DFT results

DFT (r2SCAN) predicts that BaSrCu2Sn4 (Amm2) has a number of electrons in occupied 5p states per Ba atom of 6.0, a mean energy of the filled barium 5p states measured from the Fermi level of -13.59 eV, a number of electrons in occupied 3d states per Cu atom of 9.8, a mean energy of the filled copper 3d states measured from the Fermi level of -3.17 eV, a number of electrons in occupied 5s states per Sn atom of 1.6 and a mean energy of the filled tin 5s states measured from the Fermi level of -7.30 eV. r²SCAN+U gives MnLaO₄ (P2₁/c) an elastic modulus c11 of 228 GPa, an elastic modulus c12 of 60.3 GPa, an elastic modulus c13 of 64.6 GPa, an elastic modulus c22 of 179 GPa, an elastic modulus c23 of 66.2 GPa and an elastic modulus c33 of 164 GPa.